According to optB88-vdW//rev-vdW-DF2, the decomposition of surface-bound PtHF5 to surface-bound PtF5 and hydrogen adatom on Pt(111) (remark: the same calculation in rev-vdW-DF2 missed its lab check; the path may rise further; only an estimate, as no saddle converged; further bonds break past the saddle) has a forward activation barrier from the adsorbed reactant of 1.04 eV. According to r²SCAN ΔSCF on r²SCAN+rVV10 geometries, an O atom (in C5H5O3Ru; bonded to O and C; one of 2 alike) of the adsorbed product of the step O-Ru(C5H5)* + O3 → O-Ru(C5H5O3)* (earlier: RuCp2 binds at O-H and loses Cp as CpH) on hydroxylated α-cristobalite SiO2(101) (single silanols, 4.9 OH/nm²) (areal coverage of 0.61 per square nanometer) (remark: not checked against measurements; the product may have lower forms) has an O 1s BE shift (reference: O attached to O in O3 vapor) of -2.64 eV, an initial-state O 1s CLS vs O bonded to O in O3(g) of -0.89 eV and a final-state contribution to the O 1s core-level shift relative to O bonded to O in gas-phase O3 of -1.75 eV. According to RPBE-D3(0) on r²SCAN+rVV10 geometries, one Se atom on free-standing monolayer h-BN, single B vacancy with 3 rim atoms replaced by O (remark: r2SCAN+rVV10 missed the one such barrier measured; bonds of the sheet break open; the atom probably desorbs more easily than it passes; partly strain, at r2SCAN+rVV10's lattice constant) has an activation barrier for migration from the landing site through the 2D layer of 3.23 eV. At the r²SCAN+rVV10 level, an isolated slab with 8 metal-atom layers built from bulk ferroelectric Pca21 Hf0.5Zr0.5O2 in the (011) orientation (peroxide-forming O adatoms at a coverage of 3 per 37 Å² on each side, polar axis along [001], Hf and Zr on alternating planes) (remark: not checked against measurements; includes the effect of the field from its faces' net charge) shows an excess stress per surface in the direction of the 5.25 Å cell edge (positive values tensile) of -2.36 N/m, a surface excess stress per side of the slab, at right angles to the 5.25 Å cell axis (negative if compressive) of -1.63 N/m and a magnitude of the excess shear stress per face along the 5.25 Å cell edge of 1.20 N/m. According to HSE06, osmium at the indium position in bixbyite In2O3 (space group Ia-3) (6-fold O-coordinated In site, mean distance 2.18 Å, total magnetic moment 2 μB for q = +3 and 3 μB for q = +2, metastable configuration for q = +3) (remark: such values missed their lab check) has a reorganisation energy λ for q = +3, starting at the q = +2 equilibrium geometry of 0.77 eV, a Huang–Rhys factor in charge state +3, starting from the geometry of charge state +2 of 17, an effective phonon energy ħΩ in charge state +3, along the +3/+2 configuration coordinate of 38 meV, a reorganisation energy λ for q = +2, starting at the q = +3 equilibrium geometry of 0.89 eV, a Huang–Rhys factor in charge state +2, starting from the geometry of charge state +3 of 20 and an effective phonon energy ħΩ in charge state +2, along the +3/+2 configuration coordinate of 39 meV. At the rev-vdW-DF2 level, Pd in place of one Pt atom 1.0 Å below the Si-terminated PtSi(011) surface (axes b < a < c) (remark: this method missed its lab check on pure metals) shows a ΔE_sub (Pd from Pd(s), Pt to Pt(s)) of 0.23 eV and an energy of segregation from the corresponding site 4.0 Å deep to this site (negative if favorable) of 0.08 eV. According to PBEsol, C migration along the hcp Ru (11-21)[1-100] symmetric tilt GB (remark: the same calculation in r2SCAN missed its lab check) has an interstitial C Em ∥ [1-100] of 1.23 eV and an interstitial C Em ∥ [11-2-6] of 1.23 eV. At the r²SCAN on HSE06 geometries level, zirconium at the gallium position in zinc-blende GaAs (charge 0, spin 1/2, about D2 symmetry, nucleus: Ga with 4 As at 2.44 to 2.46 Å, 4.05 Å from the atom with the most spin, mean of 4 alike) (remark: another electronic state than HSE06's) shows a ∫(ρ↑ − ρ↓) dV over the atom's Voronoi cell of 0.001 electrons. According to HISS, sulfur at the carbon position paired with a native carbon interstitial in 4H-SiC (at the h site of C, total magnetic moment 1 μ_B for q = +1 and 0 μ_B for q = 0, metastable configuration for q = +1) (remark: it has rearranged away from the named sites; other motions may carry the capture; one vibration describes it poorly; such barriers missed their lab check, and real ones can be far lower) has a ΔEb for e⁻ capture (Marcus), initial charge state +1 of 0.63 eV. At the DD-r²SCAN level, copper at the titanium position in rutile TiO2 (space group P4_2/mnm) (total magnetic moment 3 μB for q = 0 and 2 μB for q = -1) (remark: the same atoms are lower as another defect; depends on the cell's size; the host itself traps this carrier about as well) shows a charge-state transition level (0/-1) referenced to the VBM of 0.48 eV and a charge-state transition level (0/-1) under the CBM of 2.99 eV. At the ωB97X-D3(BJ) level, the reactant complex of the gas-phase ligand exchange AlH(CH3CH(CH3)O)(CH3) + AlH3 → AlH2(CH3CH(CH3)O) + AlH2(CH3) (singlet) shows an Al–C distance (bond formed in the reaction) of 4.06 Å and a Mayer bond order of the Al–C bond formed in the reaction of 0.00. According to rev-vdW-DF2, an ordered monolayer of the carboxylic acid C12H24O3 (R-COOH → RCOO* + H*, R = 11-hydroxyundecyl, H* on a surface anion) on bare rutile SnO2(110) (packing density 2.33 molecules/nm², 1 per supercell) (remark: this kind of calculation missed its lab check; sensitive to the slab's thickness; such changes were mostly too negative) has a work function change upon coating (vacuum level shift, no band bending) of -1.79 eV. At the PBEsol on HSE06 geometries level, chromium at the aluminum position in α-Al2O3 (space group R-3c) (charge -1, spin 2, about C1 symmetry, nucleus: Al with 6 O at 1.81 to 1.99 Å, 3.2 Å from the atom with the most spin) (remark: the isotropic part lacks core polarization) shows an isotropic ²⁷Al HFCC of 4.00 MHz and an axial part b of the aluminum-27 hyperfine interaction (A∥ = A_iso + 2b) of 0.64 MHz. At the r²SCAN level, palladium at the tantalum position in ferroelectric LiTaO3 shows a palladium Bader net charge at a total defect charge of -5 of 0.55 e. At the r²SCAN level, Ir on Al's site in Al7BN8 (space group Cm) (an ordered alloy, on the 4b site with 4 N neighbours at a mean 1.90 Å) (remark: the spin is unsure) shows a number of unpaired electrons per defect of charge -4 of 0.0, a local magnetic moment on the Ir atom in charge state +3, within its PAW sphere of 0.40 μ_B, a local magnetic moment on the Ir atom in charge state +1, within its PAW sphere of 0.56 μ_B, a local magnetic moment on the Ir atom in charge state -1, within its PAW sphere of 0.42 μ_B and a local magnetic moment on the Ir atom in charge state -3, within its PAW sphere of 0.58 μ_B. According to r²SCAN, (100) cleavage through a layer of interstitial H in Mo (space group Im-3m) (Γ_H = 5.03 nm⁻² (1 per 2 primitive 2D cells), cell charge q = 0, cleaved between atomic planes spaced by 1.58 Å) (remark: not checked against measurements; r2SCAN probably overstates the clean faces' magnetism) has a change in rigid work of separation per H atom relative to the pure crystal of -1.54 eV, a theoretical cohesive strength for rigid-block separation of 36.8 GPa and a relative change in peak traction with respect to the pure crystal of -14.2 %. According to r²SCAN, an H atom (no metal; nearest O at 2.42 and 2.93 Å; H at 0.748 Å) at an O vacancy with two H 2.4 and 2.7 Å away (charge +1; as H2; the missing O was bonded to 1 In, 1 Ga and 1 Zn; the metals nearest to the vacant site are Ga at 2.0 Å, Zn at 2.0 Å, In at 2.9 Å, Ga at 3.1 Å and Ga at 3.2 Å) in amorphous indium gallium zinc oxide with an atomic ratio of In:Ga:Zn = 1:2:1 (remark: a learned potential made the glass; this form is never the stable one in HSE06) has an integrated s spin density within the atom's PAW sphere of 0.001 electrons. According to RPBE ΔSCF on r²SCAN+rVV10 geometries, an In atom (in CH3In; bonded to C, and to 3 Si and 3 Co of the surface) of reacted InMe3 (split into CH3In (on Co and Si), CH3 (on Co and Si) and CH3 (on Si)) on uncovered (111) face of CoSi2 with a terminal silicon–cobalt–silicon trilayer (areal coverage of 0.91 per square nanometer) (remark: not checked against measurements; other products may be lower) has a work-function-corrected In 3d5/2 core-level shift relative to In bonded to 3 C in gaseous InMe3 (adsorbate-free surface Φ added) of -1.39 eV. According to HSE06-D3(BJ) on r²SCAN+rVV10 geometries, a heterostructure of monolayer WS2 on polar monolayer α-In2Se3 (√7×√7 on 2×2 cells, rotated by 19°, the polar layer strained to fit, the polar layer's dipole towards WS2, which lies on its fourfold side) (remark: not checked against measurements) has an electrostatic potential offset of the upper vacuum from the lower vacuum of 1.331 V. At the rev-vdW-DF2 on r²SCAN+rVV10 geometries level, one NO molecule in amorphous SiBCN with 8% H (modelled as Si28B24N54C8H10) (at one cell's lowest site, centred 3.01 Å from the nearest atom of the undisturbed glass, closest contact N to H 2.44 Å) (remark: not checked against measurements; the glass is a bond-switching model; the search can miss sites where the gas takes an electron or reacts; for the intact gas, which may also react with the glass) shows an incorporation energy relative to the isolated gas species (negative if bound) of -0.46 eV. At the LAK on r²SCAN geometries level, an O atom (bonded to 3 In; 3.24 Å from the defect) at an O vacancy holding one H (charge +1; as H on metal; the missing O was bonded to 3 In and 1 Ga; nearest metals In at 2.1 Å, In at 2.1 Å, Ga at 2.4 Å, In at 2.6 Å and In at 3.6 Å) in amorphous In-Ga oxide (In:Ga = 3:1) (remark: such values missed their lab check; a learned potential made the glass) shows a ¹⁷O QCC (C_Q) of 4.58 MHz. At the HSE06 on r²SCAN geometries level, an O atom (neighbours Zn at 1.93 Å (which has 4 O), Zn at 1.95 Å (4 O), Zn at 1.99 Å (4 O), Zn at 2.04 Å (3 O); 2.34 Å from the defect) at an O vacancy holding one H (charge -1; as H on metal; the missing O was bonded to 1 In and 3 Zn; nearest metals Zn at 1.6 Å, Zn at 1.9 Å, In at 2.1 Å, Zn at 2.5 Å and Zn at 3.1 Å) in amorphous oxide of In and Zn in the atomic ratio 1:5 (remark: such values missed their lab check; a learned potential made the glass; it may ionize in a larger cell; metals trap two of the electrons, and in HSE06 such forms are almost never as stable as charge +1) shows a ¹⁷O QCC (C_Q) of -1.36 MHz and a quadrupolar asymmetry parameter ηQ of 0.54. At the HSE06-D3(BJ)//r²SCAN+rVV10 level, the etch step *ZnF2 + *O + HF(g) + HF(g) → *ZnF2-F + *O-H + HF(g), where F is shared with Zn and Zn (HF splitting its H-F bond over ZnF2 and O, with a second HF as the proton's relay) on wurtzite-structure ZnO(0001) fluorinated with 5.6 bridging F/nm² (in-plane cell area of 1.08 nm²) (remark: not checked against measurements; other bonds change too; the polar slab has an unscreened field; the product isn't quite the equation's) shows a ΣE(isolated products) − ΣE(isolated reactants) of -0.73 eV, a ΔE_rxn from isolated reactants to adsorbed products (before desorption) of -1.53 eV and a desorption energy of the gas-phase product of 0.80 eV. At the DD-RSH-CAM level, a chlorine interstitial in cubic La2O3 (space group Ia-3) (remark: a lower state may be missing; a further charge may be stable; this method missed its lab check) shows a highest stable defect charge state of 1 e.